3-atom zinc cluster adsorbed on the α-cristobalite SiO2(101) surface bearing 2.4 trimethylsiloxy and 2.4 OH groups per nm², lowest form found, unreacted with the surface by PBEsol (remark: the same calculation in r2SCAN+rVV10 missed its lab check; an atom lies within the surface) → energy per atom relative to the bulk metal 1.33 eV, binding energy per atom against free atoms (positive if bound) 0.25 eV